Within TPSS, calcium copper oxide (CaCu2O2) (space group I41/amd) is found to have a theoretical band gap of 1.49 eV. cesium magnesium fluoride (space group Pm-3m) was studied in PBEsol, where its volume equals 14.6 Å³/atom. Within r2SCAN+D3(BJ), a sheet of BiSbTe2Se (space group R3m) (2 layers) (remark: doubtful) is found to have an ionization energy of 5.63 eV. Within rVV10, InSbSe3 (space group R3m) is found to have an energy of formation of -0.37 eV/atom. Within LDA, Zn4Se3Te (space group P1) is found to have a volume of 23.0 Å³/atom. Within r2SCAN, a neutral Sc vacancy (site 2 of 2) in LaSc3N4 (space group Cmmm) (32-atom cell) (remark: doubtful) is found to have a net spin moment of the cell of 2.927 μB. The (110) surface plane of scandium indium nitride (Sc3In2N5) (space group I4/mmm) (d_slab = 4.6 Å) was studied in r2SCAN (remark: doubtful: it includes the strain energy of another functional's geometry), where its surface energy equals 1.15 J/m2. Within HSE06, Y incorporated on the La sublattice (Y_La) in rhombohedral lanthanum aluminate (sublattice concentration 1/8) is found to have a theoretical widest gap near the Fermi level of 5.716 eV and a theoretical gap between filled and empty levels of 5.716 eV. In the lab, undoped LaAlO3 (perovskite, R-3c) shows a band gap of 5.6 eV.